Calculated properties

Sc$_{2}$CuGe$_{2}$ [P4/mbm] by r²SCAN → interband imaginary permittivity ε″ at 0.5 eV 24, interband imaginary permittivity ε″ at 0.75 eV 34, interband imaginary permittivity ε″ at 1 eV 24, interband imaginary permittivity ε″ at 1.25 eV 21, interband imaginary permittivity ε″ at 1.5 eV 19, interband imaginary permittivity ε″ at 2 eV 16
Pd2Ge [Pnma] by r²SCAN → interband imaginary permittivity ε″ at 0.5 eV 31, interband imaginary permittivity ε″ at 0.75 eV 25, interband imaginary permittivity ε″ at 1 eV 25, interband imaginary permittivity ε″ at 1.25 eV 26, interband imaginary permittivity ε″ at 1.5 eV 27, interband imaginary permittivity ε″ at 2 eV 22
CaPd$_{3}$Pt$_{2}$ [P6/mmm] by r²SCAN → interband imaginary permittivity ε″ at 3 eV 9.2, interband imaginary permittivity ε″ at 5 eV 5.6
CaCu$_{8}$Zn$_{3}$ [P3m1] by r²SCAN → interband imaginary permittivity ε″ at 0.5 eV 152, interband imaginary permittivity ε″ at 0.75 eV 101, interband imaginary permittivity ε″ at 1 eV 56, interband imaginary permittivity ε″ at 1.25 eV 27, interband imaginary permittivity ε″ at 1.5 eV 16, interband imaginary permittivity ε″ at 2 eV 11